Computed values

a t-Hf₀.₅Zr₀.₅O₂ (100) slab in vacuum (P42/nmc, 8 cation layers) (indexed on a 3.6 × 3.6 × 5.2 Å cell, Hf and Zr in alternate planes, with 1 × (O replaced by NH) on each face per 37 Å² cell) was studied in r2SCAN+rVV10 (remark: not checked against measurements; it may have no barrier to the lower form; only metastable), where its mean cation–anion bond length in cation layer 1 (numbered from the surface, average of the two faces) equals 2.120 Å, its mean cation–anion bond length in cation layer 2 (numbered from the surface, average of the two faces) equals 2.146 Å, its mean cation–anion bond length in cation layer 3 (numbered from the surface, average of the two faces) equals 2.179 Å and its mean cation–anion bond length in cation layer 4 (numbered from the surface, average of the two faces) equals 2.165 Å.